First-principles data

Within r²SCAN+rVV10 with HSE06 band edges, hexagonal TlInS₂(101̄2) on a cubic Si(110) substrate is found to have a valence offset (film less substrate) of 0.0700 eV and a conduction offset (film less substrate) of -0.262 eV.
a film of Os(0001) on Ga₂O₃(100) (β-gallia type) was studied in r²SCAN+rVV10, where its spacing equals 2.17 Å.
tetragonal AuPd₇As₂ in I4/mmm, tetragonal was studied in r2SCAN, where its work of adhesion to MgO(001) by r2SCAN equals 0.93 J/m².
a film of Pt₃Sn(111) on fluorite-type CaF₂(111) was studied in r²SCAN+rVV10, where its spacing equals 2.55 Å.
Within r²SCAN+rVV10, Pu2C3-type Y₂C₃(110) covered by cubic Fe(110) is found to have a work of separation of 2.51 J/m², a shortest distance across of 1.85 Å and a contact potential of 1.86 eV.
cubic ZnSe(110) on a tetragonal CsAgO(110) substrate was studied in r²SCAN+rVV10 with HSE06 band edges, where its valence offset (film less substrate) equals -0.975 eV and its conduction offset (film less substrate) equals -1.37 eV.
Zn(0001) on MgO(001) (rock salt structure) was studied in r²SCAN+rVV10 with HSE06 band edges, where its electron barrier equals 3.48 eV.
tetragonal Cu₂WS₄(001) covered by tetragonal CsAuCl₃(001) was studied in r²SCAN+rVV10, where its work of separation equals 0.186 J/m², its shortest distance across equals 3.61 Å and its interface dipole equals -0.174 eV.